DFT results

Crystal	Case	Functional	Remark	Result
O dangling bond (backed by one Si) near the interface of SiO2 on 3C-SiC(001)	3.6 Å into the amorphous SiO2 from interface 1, Fermi level at the VBM of 3C-SiC, against H2 molecules	r2SCAN	one site in one model; not checked against measurements	formation energy from the H-passivated site (charge 0) 3.20 eV
an N dangling bond (backed by two Si and one Ga) near the interface of Si3N4 on the polar faces of Al0.25Ga0.75N	1.3 Å into the amorphous Si3N4 from interface 1, the metal face, (0001), of Al0.25Ga0.75N against Si3N4, Fermi level at the VBM of Al0.25Ga0.75N, against H2 molecules	HISS	one site in one model; not checked against measurements	formation energy from the H-passivated site (charge +1) 0.88 eV; formation energy from the H-passivated site (charge -1) 3.98 eV
near-interface N dangling bond with mixed back bonds (two Si, one Ga) for Si<sub>3</sub>N<sub>4</sub> on polar-oriented GaN	1.3 Å into the amorphous Si3N4 from interface 1, the Ga face, (0001), of GaN against Si3N4, Fermi level at the VBM of GaN, against H2 molecules	HSE06	one site in one model; not checked against measurements	formation energy from the H-passivated site (charge +1) 1.25 eV; formation energy from the H-passivated site (charge -1) 3.30 eV
dangling orbital on indium coordinated by two P and one O in the vicinity of the interface that HfO<sub>2</sub> forms with the In-terminated (001) surface of InP	1.0 Å into the InP from interface 2, the lower cation-terminated (001) face of InP against HfO2, Fermi level at the VBM of InP, against H2 molecules	HSE06	one site in one model; the carrier is trapped on other atoms nearby; not checked against measurements	formation energy from the H-passivated site (charge -1) 1.85 eV